Computed values

According to r2SCAN+rVV10, Ru₃Rh₂CoAl₆(001) (Immm) (6.3 Å film) has a surface formation energy of 2.65 J/m². At the DFT (LDA) level, a neutral N vacancy (next to 4 Al) in GaAl2N3 (I-4m2) (54-atom cell) shows a cell spin magnetic moment of 0.999 μ_B and a maximum local spin moment of 0.043 μ_B.